r²SCAN ΔSCF on r²SCAN+rVV10 geometries gives a surface Mo atom (bonded to 10 Mo, and to Br of the adsorbate; level with the adsorbate-free surface's top heavy atom; one of 3 alike) beside reacted HBr (split into Br (on Mo) and H (on Mo)) on bare Mo(110) surface (surface concentration Γ = 0.89 nm⁻²) (remark: other products may be lower) a Mo 3d5/2 binding energy (referenced to the Fermi level, calibrated to one measured line) of 227.72 eV, a molybdenum 3d5/2 core-electron binding energy shift (ΔCEBE) from the same level in the substrate of -0.17 eV, a Mo 3d5/2 CLS in the initial-state approximation, relative to the substrate peak of -0.02 eV and a final-state contribution to the Mo 3d5/2 core-level shift relative to the substrate peak of -0.15 eV.